Within ωB97X-D3(BJ), gaseous TeEtCl⁺ (doublet, cation of: chloro(ethyl)tellurium) is found to have a zero-point energy of 1.825 eV. Within ωB97X-D3(BJ), gaseous MnOBr⁺ (sextet, rearranged, cation of: bromooxomanganese) is found to have a zero-point energy of 0.090 eV. Within ωB97X-D3(BJ), gaseous Ru(C2H4)(CO)3 (name: tricarbonyl(ethylene)ruthenium) is found to have a zero-point energy of 2.164 eV. Within ωB97X-D3(BJ), gaseous BCl2(Me-amd) (name: dichloro(N,N'-dimethylacetamidinato)borane) is found to have a zero-point energy of 3.805 eV. Within ωB97X-D3(BJ), gaseous C2F3Cl (name: chlorotrifluoroethylene) is found to have a zero-point energy of 0.558 eV, a lowest harmonic wavenumber of 174 cm-1 and a highest harmonic wavenumber of 1885 cm-1. Within ωB97X-D3(BJ), gaseous SnClBr (name: bromochlorotin) is found to have a zero-point energy of 0.045 eV. Within ωB97X-D3(BJ), gaseous AlH2(iBu) (name: dihydrido(isobutyl)aluminium) is found to have a zero-point energy of 3.676 eV. Within ωB97X-D3(BJ), gaseous MoMeF4⁻ (triplet, anion of: tetrafluoro(methyl)molybdenum) is found to have a zero-point energy of 1.177 eV. Within ωB97X-D3(BJ), gaseous ZrF4(thf)⁻ (doublet, anion of: tetrafluoro(tetrahydrofuran)zirconium) (remark: the ion is at best metastable) is found to have a zero-point energy of 3.439 eV. Within ωB97X-D3(BJ), gaseous CF3CH2CF3 (name: 1,1,1,3,3,3-hexafluoropropane) is found to have a zero-point energy of 1.593 eV. Within ωB97X-D3(BJ), gaseous P(OH)⁻ (doublet, anion of: hydroxophosphorus) is found to have a zero-point energy of 0.347 eV. Within ωB97X-D3(BJ), gaseous Al(O2CH)2⁻ (singlet, rearranged, anion of: bis(formato)aluminium) is found to have a zero-point energy of 1.261 eV. gaseous GeCl3(dmae)⁻ (doublet, rearranged, anion of: trichloro(2-dimethylaminoethoxy)germane) was studied in ωB97X-D3(BJ), where its zero-point energy equals 4.048 eV. gaseous Al(NEtMe)2⁻ (singlet, anion of: bis(ethylmethylamido)aluminium) was studied in ωB97X-D3(BJ), where its zero-point energy equals 5.984 eV. Within ωB97X-D3(BJ), gaseous SnFCl3 (name: trichlorofluorotin) is found to have a zero-point energy of 0.159 eV, a lowest harmonic wavenumber of 102 cm-1 and a highest harmonic wavenumber of 662 cm-1. gaseous Y(SiH3)Cl2⁺ (doublet, cation of: dichloro(silyl)yttrium) was studied in ωB97X-D3(BJ), where its zero-point energy equals 0.694 eV, its lowest harmonic wavenumber equals 29 cm-1 and its highest harmonic wavenumber equals 2306 cm-1. Within ωB97X-D3(BJ), gaseous AuCl(PF3)⁺ (doublet, cation of: chloro(trifluorophosphine)gold) is found to have a zero-point energy of 0.320 eV, a lowest harmonic wavenumber of 20 cm-1 and a highest harmonic wavenumber of 1031 cm-1. gaseous ZrCpBr3 (name: tribromo(cyclopentadienyl)zirconium) was studied in ωB97X-D3(BJ), where its zero-point energy equals 2.406 eV. Within ωB97X-D3(BJ), gaseous RhCp(PF3)⁻ (doublet, anion of: (cyclopentadienyl)(trifluorophosphine)rhodium) is found to have a zero-point energy of 2.518 eV. Within ωB97X-D3(BJ), gaseous Y(MeCp)2⁺ (singlet, cation of: bis(methylcyclopentadienyl)yttrium) is found to have a zero-point energy of 6.130 eV. gaseous AlFBr2⁻ (doublet, anion of: dibromofluoroaluminium) was studied in ωB97X-D3(BJ), where its zero-point energy equals 0.115 eV. gaseous WF2Cl2 (name: dichlorodifluorotungsten) was studied in ωB97X-D3(BJ), where its zero-point energy equals 0.168 eV, its lowest harmonic wavenumber equals 74 cm-1 and its highest harmonic wavenumber equals 693 cm-1. gaseous InCl(NH3)⁺ (doublet, cation of: amminechloroindium) was studied in ωB97X-D3(BJ), where its zero-point energy equals 1.073 eV, its lowest harmonic wavenumber equals 34 cm-1 and its highest harmonic wavenumber equals 3566 cm-1. Within ωB97X-D3(BJ), gaseous ZrCpMe⁻ (quartet, anion of: (cyclopentadienyl)(methyl)zirconium) (remark: a ground state's spin is unsure) is found to have a zero-point energy of 3.118 eV.